Compound	Symmetry	System	Functional	¹³C hyperfine tensor eigenvalue with the smallest absolute value [MHz]	Principal ¹³C hyperfine coupling constant of intermediate magnitude [MHz]	A(¹³C) principal value (largest in magnitude) [MHz]	Core-polarization contribution to the ¹³C isotropic hyperfine coupling constant [MHz]
4H-SiC	P63mc	Ga on Si's site next to vanadium (V, which isn't a vacancy) on Si's site, 4H polytype, charge -1, spin 1/2, on the hexagonal site of Si and the quasi-cubic site of Si, about Cs symmetry, nucleus: C with 3 Si at 1.86 to 1.88 Å and 1 V at 1.98 Å, 1.98 Å from the atom with the most spin	HSE06	-17.0	-18.5	-20.4	3.22